Computed values

We ran r2SCAN+rVV10 on the band of the symmetric C-H stretch of CH3 bonded to Si (2 modes per cell) at the reacting site after the step O-H* + SiMe3(NMe2) → O-SiMe2(NMe2)* + CH4 on amorphous SiO2 slab bearing 4.1 OH per square nanometer of surface (1.5 nm² cell) (remark: one small patch, and a learned potential made the glass; the product may have lower forms) and found that its average interatomic distance in the bonds that stretch is 1.094 Å. We ran PBEsol on the band of the Si-H stretch of SiH bonded to three Si (5 modes per cell) at the reacting site before the step Si-H* + MoO2Cl2 → Si-MoO2Cl* + HCl on Si(110), with one H on each top Si atom (1.3 nm² cell) and found that its average interatomic distance in the bonds that stretch is 1.508 Å.